Computed values

r2SCAN with a full core hole run on non-crystalline In–Ga–Zn oxide with [In]:[Ga]:[Zn] = 2:1:3, mean spectrum of 8 random O atoms, defect-free, quenched sample 1, 1 eV broadening, energy scale calibrated to ZnO's measured peak (remark: not checked against measurements; a learned potential made the glass) finished: O K-edge absorption cross section at the 1st of 2 peaks = 0.99 Mb, oxygen K-edge photoabsorption cross section at peak 2 of 2 = 0.72 Mb